First-principles data

r²SCAN+D4 predicts that 1T-ZrTe2 (space group P-3m1) (wavelength: 705, thickness: 10) has a reflectance at 705 nm of 54 %, a plasmonic quality −ε1/ε2 at 705 nm of 0.32, a lightness L* of 66, a redness a* of 13, a yellowness b* of 17 and a chroma C* of 21.